α-cristobalite SiO$_2$(101) with a single-silanol density of 4.9 nm⁻², band of the antisymmetric C-H stretch of CH3 bonded to N (the lower in wavenumber of 2 such; 5 modes per cell) at the reacting site after the step Zr-O-H* + Hf(NMe2)4 → Zr-O-Hf(NMe2)3* + HNMe2 (earlier: ZrCl4 binds at O-H and loses Cl as HCl, then H2O replaces the grafted group's Cl with OH, releasing HCl (three times)), A$_{cell}$ = 1.6 nm²; rev-vdW-DF2 (remark: such values missed their lab check in r2SCAN+rVV10; the product may have lower forms); intensity-weighted average harmonic wavenumber: 2894 cm⁻¹